First-principles data

Pd3Cu in P63/mmc, (0001) surface, 8.9 Å film; LDA (VWN) (remark: doubtful: it includes the strain energy of another functional's geometry); surface energy per unit area: 1.80 J m-2
CrI3 in R-3, sheet, 1 layer; rVV10; net magnetization: 0.75 μB per atom
rhombohedral Lu2O3 in R-3c, no. 167, (0001) surface, 9.8 Å film; N12; E_vac − E_CBM: 1.45 eV [lab value: Lu2O3 (Ia-3): electron affinity 2 eV]
monoclinic CdZn5SSe5 in Cm, no. 8, neutral zinc vacancy defect (site 4 of 5), 36-atom cell, from the pure elements; SevenNet-0 (machine-learned potential); formation energy: 2.37 eV
V2Se3 in C2/m, sheet, 1 layer; rVV10; cleavage energy: 0.46 J m-2
tetragonal MoCo2Al in P4/mmm, no. 123, (110) surface, 9.5 Å film; HSE06 hybrid DFT (remark: doubtful: it includes the strain energy of another functional's geometry); surface energy per unit area: 3.05 J m-2
monoclinic Hf2SSe2Te in Pm, no. 6; vdW-DF-C09 (remark: doubtful); D(E) averaged from about 0.4 eV below to about 0.4 eV above EF: 0.120 states/eV per atom
tetragonal Ta2Ru3 in I4/mmm, no. 139; r2SCAN meta-GGA; D(E) averaged from about 0.4 eV below to about 0.4 eV above EF: 0.616 states/eV per atom
tetragonal Mn2CoPtNi2Al2 in P-4m2, no. 115; DFT (PBEsol); D(E) averaged from about 0.4 eV below to about 0.4 eV above EF: 0.527 states/eV per atom; spin polarization around the Fermi energy: 9.25 %; maximum spin magnetic moment on a single atom: 3.177 μ_B
rhombohedral Mg2Y3CrS8 in R-3m, no. 166; HSE06 hybrid DFT; computed largest energy gap near the Fermi level: 2.043 eV; computed energy gap between occupied and unoccupied states: 2.043 eV; maximum spin magnetic moment on a single atom: 3.060 μ_B
orthorhombic AuAg in Imma, no. 74, (001) surface, 16.2 Å film; MS-B86bl; electron work function: 4.49 eV
tetragonal Hf4RhCu in P4/mmm, no. 123, gold-for-copper substitution, 1 in 4; DFT (PBEsol); substitution energy: -0.85 eV
MgCu2SiS4 in Pmn21, Pb substituting for Si, 1 in 4; vdW-DF-cx; computed energy gap between occupied and unoccupied states: 0.723 eV
orthorhombic Co3NiSiGe in Pmn21, no. 31, (100) surface, 5.5 Å film; DFT (PBEsol); electron work function: 4.92 eV
AlB2 in P6/mmm, Ag substituting for Al, 1 in 24; DFT (PBEsol); D(E) averaged from about 0.4 eV below to about 0.4 eV above EF: 0.130 states/eV per atom
rhombohedral Cs2Cu3HfF12 in R-3m, no. 166, neutral native cesium interstitial, 36-atom cell, from the pure elements; r2SCAN meta-GGA (remark: not the ground state); formation energy: -1.89 eV
rhombohedral HfZrTaSe6 in R3, no. 146; DFT-LDA; D(E) averaged from about 0.2 eV below to about 0.2 eV above EF: 0.414 states/eV per atom
zircon-type TmVO4, (110) surface, 5.0 Å film; PBEsol+SOC; maximum spin magnetic moment on a single atom: 1.624 μ_B; maximum absolute site-resolved orbital moment m_orb: 2.791 μ_B
orthorhombic LaYO3, (001) surface, 5.8 Å film; WC; computed energy band gap: 3.36 eV
PtPS in P213, (001) surface, 8.7 Å film; r2SCAN meta-GGA; electron work function: 5.42 eV
trigonal Cd2ZnSSe2 in P3m1, no. 156, (11-20) surface, 4.1 Å film; r²SCAN+D4; computed energy band gap: 2.51 eV
monoclinic W3VS7Se in Pm, no. 6; r²SCAN+D3(BJ); a-axis length: 5.521 Å; cell length b: 3.187 Å; c: 12.29 Å
monoclinic CsVSe2 in C2/c, no. 15, (001) surface, 10.6 Å film; r²SCAN+D3(BJ)-ATM (remark: doubtful: it includes the strain energy of another functional's geometry); surface energy per unit area: 0.53 J m-2
In5Ga3Se8 in Pm; r²SCAN+D3(BJ); formation energy per atom: -0.65 eV per atom